When Cu2CrSiSe4 (Fmm2) is calculated with HSE06, the largest spin moment on one atom is 3.705 μB.
When the (001) DyAgTe2 surface (P-421m) (4.7 Å thin film) is calculated with r2SCAN (remark: doubtful: the cell isn't fully relaxed), the largest spin moment on one atom is 4.904 μB.
We ran PBEsol on Cu substituting for Mo (site 1 of 2) in beta-MgMoO4 (C2/m) (1 in 4) (remark: doubtful: two programs disagree under PBEsol) and found that its largest spin moment on one atom is 0.773 μB.
We ran r2SCAN on neutral Vac_Nb (4-fold site) in MgTiNb2O8 (C2) (24 atoms per supercell) (remark: doubtful) and found that its largest spin moment on one atom is 1.177 μB.